DFT results

| Crystal | Symmetry | System | Theory | Result |
|---|---|---|---|---|
| ScMgSbTe | P4/mmm | - | r2SCAN | heat of formation -1.00 eV/atom |
| NaCuSe | No. 129 | - | HSE06 | calculated energy gap 1.22 eV |
| arsenic triselenide | No. 12 | interstitial hydrogen (H(i)) | r2SCAN+rVV10, against HSE06's band edges | donor ionization energy ΔED from the conduction band edge 0.35 eV; acceptor level above the VBM 0.71 eV; distance of the deepest charge transition level from the closer band edge 0.35 eV; formation energy of interstitial H⁺ with the Fermi level at the valence band maximum 0.82 eV |
| (110)-oriented γ′-trinickel aluminide surface | No. 221 | - | r2SCAN | specific surface energy 2.46 J m-2 |